At the r2SCAN+rVV10//rev-vdW-DF2 level, the loss of one F atom from adsorbed AlClF to the Al/Rh-terminated RhAl(110) surface, leaving AlCl* and F* (remark: this method puts whole depositions too far uphill) shows a ΔE_rxn (species adsorbed separately) of 0.69 eV.

At the RPBE//r2SCAN+rVV10 level, the reaction Ta(NtBu)(NMe2)3 → Ta(NtBu)(NMe2)2* + NMe2* (Ta(NtBu)(NMe2)3 = (tert-butylimido)tris(dimethylamido)tantalum) on bare Mo(110) surface (1.12 nm² surface unit cell) (remark: not checked against measurements) shows a reaction energy from the separated reactants to the adsorbed products of -0.53 eV.